bixbyite In2O3 [Ia-3], Be on In's site, charge +1, spin 1, on the In site with 6 O at a mean 2.19 Å, about C1 symmetry, nucleus: In with 6 O at 2.11 to 2.25 Å, 2.25 Å from the atom with the most spin | HSE06 (remark: a lower, rearranged state exists) | e²Qq/h of ¹¹⁵In: 161 MHz | ηQ: 0.36 | Voronoi spin population of the atom: -0.005 electrons | s-projected spin magnetization within the atom's PAW sphere: -0.003 electrons | p contribution to the site's PAW-sphere spin magnetisation: -0.005 electrons | integrated d spin density inside the atomic PAW sphere: -0.001 electrons
InGaZnO4 [P2/m], vanadium (V, which isn't a vacancy) on Ga's site, Ga and Zn ordered in rows, charge 0, spin 1, about Cs symmetry, nucleus: In with 6 O at 2.16 to 2.23 Å, 3.64 Å from the atom with the most spin | r2SCAN on HSE06 geometries | e²Qq/h of ¹¹⁵In: 181 MHz | Voronoi spin population of the atom: 0.002 electrons